Simulation summary

Compound; Space group; System; Method; Result
SnSi₂; Cm; substitutional Sb impurity at the Sn site (SbSn) (site 3 of 4), 1 in 12; DFT (r2SCAN); calculated energy gap between occupied and unoccupied states 0.000 eV
MnTe; Cmc2₁; neutral N in an interstitial position (Nᵢ), 32-atom cell; DFT (PBEsol); "total spin magnetic moment of the cell 1 μB; max. atomic spin moment ms 4.060 μB"
MoWSe4; P-6m2; -; rev-vdW-DF2; "lattice parameter a 3.303 angstrom; length of lattice vector c 13.06 angstrom"
In₂PAs(112̄0) slab; R3m; 6.4 Å film; hybrid DFT (HSE06); calculated band gap 1.17 eV
niningerite (MgS); -; (001) facet, 10.4 Å film; DFT (PBEsol); surface formation energy 0.49 J/m²
CoRh; P6₃/mmc; -; DFT (PBE); net spin moment 1.26 μ_B/atom
Y₃LaSe₄; Pm3̄m; -; DFT-LDA; "lattice parameter a 5.744 angstrom; ρ_calc 6.323 g/cc; mean NN distance 2.872 angstrom; average nearest-neighbor distance around Y (CN = 6) 2.872 angstrom"
GaSc₂N₃(001) slab; I4/mmm; 6.6 Å film; DFT (PBEsol); calculated band gap 0.89 eV